MACE-MPA-0+D3(BJ) (machine-learned potential) run on LaGaO3 (Imma, no. 74) finished: E − E(Pm-3m) = -53.51 meV per atom
PET-MAD-S 1.6 (machine-learned potential) run on GaSb (Fm-3m) finished: E − E(Pm-3m) = -212.7 meV per atom
GGA-PBE run on CsPbCl3 (I4/mcm, no. 140) finished: E − E(Pm-3m) = -10.00 meV per atom
SevenNet-l3i5 (machine-learned potential) run on cubic BaZrO3 (Pm-3m), started as P4mm finished: E − E(Pm-3m) = 0.00 meV per atom
WC run on cubic perovskite BaGeO3, starting from the C2/m structure finished: E − E(Pm-3m) = 0.18 meV per atom
GGA-PBEsol run on PbHfO3 (I4/m) finished: E − E(Pm-3m) = 46.08 meV per atom
revPBE run on cubic SrTiO3, input space group Pmmm, No. 47 (remark: doubtful: it includes the strain energy of another functional's geometry) finished: E − E(Pm-3m) = -0.01 meV per atom
LDA run on tetragonal perovskite BaTiO3 finished: E − E(Pm-3m) = -0.75 meV per atom
SCAN run on NaNbO3 (P4mm, no. 99) (remark: doubtful: it includes the strain energy of another functional's geometry) finished: E − E(Pm-3m) = -10.30 meV per atom
r2SCAN+D3(BJ) run on Na3SI (Pm-3m, no. 221), input symmetry: R32, No. 155 finished: E − E(Pm-3m) = -0.77 meV per atom
GGA-PBE run on LaAlO3 (P63/mmc, no. 194) finished: E − E(Pm-3m) = 212.9 meV per atom
r2SCAN+rVV10 run on WO3 (P4/nmm) (remark: doubtful: it includes the strain energy of another functional's geometry) finished: E − E(Pm-3m) = -23.67 meV per atom
rigid-ion Morse (force field) run on SrZrO3 (Cmcm, no. 63) finished: E − E(Pm-3m) = -18.29 meV per atom
GGA-PBE run on BiGaO3 (Imma, no. 74) (remark: doubtful: it includes the strain energy of another functional's geometry) finished: E − E(Pm-3m) = -125.0 meV per atom
WC run on Cr3Ge (Cmmm, no. 65) (remark: doubtful: it includes the strain energy of another functional's geometry) finished: E − E(Pm-3m) = 50.69 meV per atom
GGA-PBE run on hexagonal YAlO3 (P63/mmc, no. 194) finished: E − E(Pm-3m) = -64.19 meV per atom
PET-OMAD-S (machine-learned potential) run on hcp Si (remark: doubtful: it includes the strain energy of another functional's geometry) finished: E − E(Pm-3m) = 137.3 meV per atom
SCAN run on tetragonal SrHfO3 (I4/mcm) (remark: doubtful: it includes the strain energy of another functional's geometry) finished: E − E(Pm-3m) = -25.39 meV per atom
GGA-PBEsol run on cubic perovskite BiAlO3, starting from the R-3m structure finished: E − E(Pm-3m) = 0.00 meV per atom
r²SCAN run on CaSnO3 (P4mm, no. 99) finished: E − E(Pm-3m) = -14.22 meV per atom
GGA-PBE run on cubic perovskite PbTiO3, input space group Pmmm, No. 47 finished: E − E(Pm-3m) = 0.00 meV per atom
r²SCAN run on KNbO3 (Amm2, no. 38), starting from the Amm2 structure (remark: doubtful: it includes the strain energy of another functional's geometry) finished: E − E(Pm-3m) = -14.51 meV per atom
GGA-PBEsol run on SrSnO3 (Imma) finished: E − E(Pm-3m) = -39.21 meV per atom
LDA run on S (P3221, no. 154) (remark: doubtful: it includes the strain energy of another functional's geometry) finished: E − E(Pm-3m) = -290.9 meV per atom